## (0001) surface of β-Si3N4 bearing 6.0 NH2 and 6.0 NH per nm², recoil ejection of NH2 from the surface, single 5.573 eV recoil event, entire NH2 fragment knocked perpendicularly away from the surface, initially held by 1 N–Si bond with its N atom 0.86 Å lower than the highest atom, lateral cell area 1.50 nm², 0 K
r2SCAN molecular dynamics results
perpendicular kinetic energy E⊥ of NH2 at 6.61 fs: 4.21 eV
perpendicular kinetic energy E⊥ of NH2 at 14.99 fs: 2.30 eV
perpendicular kinetic energy E⊥ of NH2 at 26.63 fs: 0.96 eV
perpendicular kinetic energy E⊥ of NH2 at 44.63 fs: 0.49 eV
perpendicular kinetic energy E⊥ of NH2 at 67.13 fs: 0.32 eV
perpendicular kinetic energy E⊥ of NH2 at 95.63 fs: 0.22 eV

## Cl atom transfer from adsorbed SiH2Cl to the Si-terminated C54-TiSi2(111) surface, leaving SiH2*
harmonic transition-state theory on RPBE//rev-vdW-DF2 results
log10 of the forward rate constant in s⁻¹ at 200 °C: 11.6
log10 of the forward rate constant in s⁻¹ at 300 °C: 11.7
log10 of the forward rate constant in s⁻¹ at 400 °C: 11.8
base-10 logarithm of the per-site reverse rate constant in s⁻¹ at 300 °C and unit coverages: 12.0